Calculated properties

Q: What does DFT (r2SCAN) give for Y2NiGe4 in Amm2?
A: The average Bader volume per Y atom is 15.6 Å^3, the average Bader volume per Ni atom is 14.3 Å^3 and the average Bader volume per Ge atom is 22.4 Å^3.